[r2SCAN meta-GGA] V5Os in Cmmm: D(E) averaged from about 0.2 eV below to about 0.2 eV above E_F = 0.993 states/eV per atom
[MS-PBEl] SnPtZn in F-43m, keeping the MgPtSn lattice: D(E) averaged from about 0.2 eV below to about 0.2 eV above E_F = 0.403 states/eV per atom, mean magnitude of the group velocity on the Fermi surface = 10.39 10⁵ m/s
[DFT-LDA] HfW2NbSi4 in Pmm2: D(E) averaged from about 0.2 eV below to about 0.2 eV above E_F = 0.538 states/eV per atom
[AM05] RuCuP in F-43m: D(E) averaged from about 0.2 eV below to about 0.2 eV above E_F = 0.483 states/eV per atom, mean magnitude of the group velocity on the Fermi surface = 6.183 10⁵ m/s
[DFT-LDA] ordered Sn₀.₂₅Si₀.₇₅ in Cmcm, biaxially strained by -3% in the (001) plane: D(E) averaged from about 0.2 eV below to about 0.2 eV above E_F = 0.084 states/eV per atom, strain energy = 19.69 meV atom⁻¹, mean in-plane stress σ_∥ (positive = tensile) = -4.788 GPa
[WC] TiIrRhAl6 in P4mm: D(E) averaged from about 0.2 eV below to about 0.2 eV above E_F = 0.568 states/eV per atom
[DFT (PBEsol)] Ca2NbO4 in I4/mmm: D(E) averaged from about 0.2 eV below to about 0.2 eV above E_F = 0.385 states/eV per atom
[HSE06+D3(BJ)] AgGeSeS₂ in C2/m, (001) in-plane biaxial strain of +3%, no out-of-plane cell relaxation: D(E) averaged from about 0.2 eV below to about 0.2 eV above E_F = 0.428 states/eV per atom, strain energy = 10.25 meV atom⁻¹, mean in-plane stress σ_∥ (positive = tensile) = 2.310 GPa
[HSE06 hybrid DFT] HfTi2Au in P4/mmm: D(E) averaged from about 0.2 eV below to about 0.2 eV above E_F = 0.537 states/eV per atom, mean magnitude of the group velocity on the Fermi surface = 2.617 10⁵ m/s, arithmetic mean of the Voigt and Reuss shear moduli = 68.44 GPa, isotropic Young's modulus in the Voigt–Reuss–Hill (VRH) scheme = 174.7 GPa, single-crystal elastic constant C11 = 230.2 GPa, single-crystal elastic constant C12 = 62.99 GPa
[mBEEF] PbGe3Si in Imm2, -3% uniaxial strain along [010]: D(E) averaged from about 0.2 eV below to about 0.2 eV above E_F = 0.084 states/eV per atom
[rVV10] CrCo3 in Pm-3m: D(E) averaged from about 0.2 eV below to about 0.2 eV above E_F = 1.575 states/eV per atom, mean magnitude of the group velocity on the Fermi surface = 1.940 10⁵ m/s
[PBEsol+SOC] LaCuPdAu in Pmmm: D(E) averaged from about 0.2 eV below to about 0.2 eV above E_F = 0.590 states/eV per atom, mean magnitude of the group velocity on the Fermi surface = 4.284 10⁵ m/s
[r2SCAN meta-GGA] Nb2GaC MAX phase in P63/mmc, +1.5% biaxial strain in the (0001) plane: D(E) averaged from about 0.2 eV below to about 0.2 eV above E_F = 0.437 states/eV per atom, strain energy = 5.688 meV atom⁻¹, mean in-plane stress σ_∥ (positive = tensile) = 3.983 GPa
[vdW-DF-cx] ordered Sn₀.₈₇₅Ge₀.₁₂₅ in Cm: D(E) averaged from about 0.2 eV below to about 0.2 eV above E_F = 0.088 states/eV per atom
[rVV10] AlCuNiNb in P6₃mc: D(E) averaged from about 0.2 eV below to about 0.2 eV above E_F = 0.547 states/eV per atom
[HSE06 hybrid DFT] Mo₄Nb₃ in R-3m: D(E) averaged from about 0.2 eV below to about 0.2 eV above E_F = 0.409 states/eV per atom